{"formula": "gaseous Re(NMe2)", "case": "name: (dimethylamido)rhenium", "xc": "binary-encounter-Bethe (BEB) theory on Hartree-Fock orbitals with an ωB97M-V threshold", "remark": "not checked against measurements; Hartree-Fock's electronic state may differ from DFT's", "total electron-impact ionization cross section at 50 eV [Å²]": 13.0, "total electron-impact ionization cross section at 70 eV [Å²]": 13.4, "total electron-impact ionization cross section at 100 eV [Å²]": 12.9, "total electron-impact ionization cross section at 200 eV [Å²]": 10.2, "total electron-impact ionization cross section at 500 eV [Å²]": 5.97, "total electron-impact ionization cross section at 1000 eV [Å²]": 3.62}